Calculated properties

1. trigonal PbTlCsBr6 in P312: DFT (r2SCAN) r2SCAN-calculated gap in the absence of spin-orbit effects 1.64 eV